First-principles data

Task: estimate the MACE-MPA-0 (machine-learned potential) result for CHf2NNb2 in P3m1.
Answer: volume per atom 15.0 Å³ per atom